Ga₃AlAs₂Sb₂ (R3m), ε_biax = +2.25% in the (0001) plane, all other strains zero by PBE -> energy relative to the unstrained structure 9.866 meV per atom, average in-plane normal stress (+ tensile, − compressive) 2.574 GPa
NiZnSb (F-43m), uniaxial strain ε = +1% along [111] by PET-MAD-S 1.6 (machine-learned potential) -> energy relative to the unstrained structure 0.650 meV per atom, σ_uniaxial (tensile > 0) 1.276 GPa
Zn2SeTe (P-4m2), +1% biaxial strain in the (100) plane by RPBE -> energy relative to the unstrained structure 1.210 meV per atom, average in-plane normal stress (+ tensile, − compressive) 0.880 GPa
Ni₂Cu (I4/mmm), +2% (001) biaxial strain by MEAM (force field) -> energy relative to the unstrained structure 5.109 meV per atom, average in-plane normal stress (+ tensile, − compressive) 3.530 GPa
Hf₂WTiO₈ (Pm), -0.8% (001) biaxial strain by PET-OMat-S (machine-learned potential) -> energy relative to the unstrained structure 1.440 meV per atom, average in-plane normal stress (+ tensile, − compressive) -2.343 GPa
Zn3InAlO6 (R3m), -3.6% uniaxial strain along [1-100], other dimensions held by r²SCAN -> energy relative to the unstrained structure 12.37 meV per atom, σ_uniaxial (tensile > 0) -9.297 GPa
chalcopyrite CuGaSe₂ (I-42d), ε_biax = +3% in the (001) plane, all other strains zero by PET-OMAD-S+D3(BJ) (machine-learned potential) -> energy relative to the unstrained structure 17.23 meV per atom, average in-plane normal stress (+ tensile, − compressive) 4.136 GPa
InGa₂AlO₆ (R3), [0001]–[11-20] shear strain: +1.12% by PBEsol -> energy relative to the unstrained structure 0.315 meV per atom, shear stress σ_s 0.871 GPa